crystal; symmetry; case; theory; remark; substitutional energy [eV]
β-Mg2Si; -; In atom occupying a Mg lattice site (In(Mg)), 1 out of 16; PBEsol+D3(BJ); doubtful: it includes the strain energy of another functional's geometry; 0.65
Zr3SnN; Cmcm, No. 63; Ge atom occupying a Sn lattice site (Ge(Sn)), 1 out of 6; r²SCAN; -; -0.54
Nb2CuCS2; P3m1, No. 156; W atom occupying a Nb lattice site (W(Nb)) (3-fold site), 1 out of 8; BEEF-vdW; doubtful: it includes the strain energy of another functional's geometry; 1.80
Ga7P6As; Cm, No. 8; Se atom occupying a P lattice site (Se(P)) (site 1 of 6), 1 out of 12; PBEsol; doubtful: it relaxed to a cell whose proportions differ from the given one's by over 8%; 0.67